Simulation summary

Q: What does DFT-LDA give for PtCoAl4 (P4/mmm)?
A: The ΔH_f is -0.55 eV per atom.